{"formula": "triclinic C16H10CdN6S2", "sg": "P-1", "xc": "r²SCAN+rVV10", "CBM effective mass [m₀]": 9.10}
{"formula": "tetragonal YCuSe2", "sg": "P-421m", "xc": "DFT-r2SCAN", "CBM effective mass [m₀]": 0.38}
{"formula": "CsRbOsO4", "sg": "I-4", "xc": "r²SCAN+rVV10", "CBM effective mass [m₀]": 4.10}
{"formula": "Ca3Tb2PuN6", "sg": "C2/m", "xc": "DFT-r2SCAN", "CBM effective mass [m₀]": 3.40}
{"formula": "trigonal Mg2Ga2Se5", "sg": "P-3m1", "xc": "r²SCAN+rVV10", "CBM effective mass [m₀]": 0.16}
{"formula": "tetragonal Rb5PtO2Se", "sg": "P4/mmm", "xc": "r²SCAN+rVV10", "CBM effective mass [m₀]": 40.00}
{"formula": "chalcopyrite CuInSe2", "xc": "HSE06 + SOC", "CBM effective mass [m₀]": 0.09, "measured": "electron mass 0.09 m_e (n-type)"}
{"formula": "monoclinic BaTeO3", "sg": "P21/m", "xc": "DFT-r2SCAN", "CBM effective mass [m₀]": 2.20}
{"formula": "monoclinic Ta2CoIrGe2", "sg": "Pm", "xc": "DFT-r2SCAN", "CBM effective mass [m₀]": 1.90}
{"formula": "Ni2In-type BaF2", "xc": "DFT-r2SCAN", "CBM effective mass [m₀]": 0.62}
{"formula": "monoclinic K5UO5", "sg": "C2/m", "xc": "r²SCAN+U", "CBM effective mass [m₀]": 0.94}
{"formula": "trigonal Ac3Al2CrO9", "sg": "P-3m1", "xc": "r²SCAN+U", "CBM effective mass [m₀]": 2.40}
{"formula": "AgTaWO6", "sg": "R3", "xc": "DFT-r2SCAN", "CBM effective mass [m₀]": 0.90}
{"formula": "tetragonal LiYCl4", "sg": "I41/a", "xc": "DFT-r2SCAN", "CBM effective mass [m₀]": 5.20}
{"formula": "TlIn2GaCl6", "sg": "R3", "xc": "r²SCAN+rVV10", "CBM effective mass [m₀]": 0.80}
{"formula": "CoMn4O8", "sg": "R-3m", "xc": "r²SCAN+U", "CBM effective mass [m₀]": 1.70}
{"formula": "tetragonal Cs2CaTa2O7", "sg": "I4/mmm", "xc": "DFT-r2SCAN", "CBM effective mass [m₀]": 0.48}
{"formula": "orthorhombic CaMo2O(PO4)2", "sg": "Pnma", "xc": "r²SCAN+U", "CBM effective mass [m₀]": 2.30}
{"formula": "triclinic C8H12CuN6O6", "sg": "P-1", "xc": "r²SCAN+rVV10", "CBM effective mass [m₀]": 30.00}
{"formula": "monoclinic FeHfBr6", "sg": "C2/c", "xc": "r²SCAN+U+rVV10", "CBM effective mass [m₀]": 6.40}
{"formula": "monoclinic Rb4AgI2Br", "sg": "P2/m", "xc": "r²SCAN+rVV10", "CBM effective mass [m₀]": 0.75}
{"formula": "AgAl3As2Te2", "sg": "P-4m2", "xc": "r²SCAN+rVV10", "CBM effective mass [m₀]": 0.42}
{"formula": "monoclinic IrBr3", "sg": "C2/m", "xc": "r²SCAN+rVV10", "CBM effective mass [m₀]": 1.40}
{"formula": "triclinic (NH4)2Zn2P6O18·8H2O", "sg": "P-1", "xc": "r²SCAN+rVV10", "CBM effective mass [m₀]": 0.51}
{"formula": "trigonal Cs3TlHg2Br8", "sg": "P-3m1", "xc": "r²SCAN+rVV10", "CBM effective mass [m₀]": 0.52}
{"formula": "triclinic C12H15Br3", "sg": "P-1", "xc": "r²SCAN+rVV10", "CBM effective mass [m₀]": 3.00}
{"formula": "CsSrPS4", "sg": "P21/m", "xc": "r²SCAN+rVV10", "CBM effective mass [m₀]": 0.73}
{"formula": "rhombohedral TlNdS2", "sg": "R-3m", "xc": "r²SCAN+rVV10", "CBM effective mass [m₀]": 0.86}
{"formula": "monoclinic C12H22F3OP", "sg": "Cc", "xc": "r²SCAN+rVV10", "CBM effective mass [m₀]": 20.00}
{"formula": "triclinic AgPd(CO3)2", "sg": "P-1", "xc": "DFT-r2SCAN", "CBM effective mass [m₀]": 8.30}
{"formula": "rhombohedral CuScS2", "sg": "R3m", "xc": "DFT-r2SCAN", "CBM effective mass [m₀]": 0.81}
{"formula": "K2Mo2O7", "sg": "P-1", "xc": "DFT-r2SCAN", "CBM effective mass [m₀]": 6.70}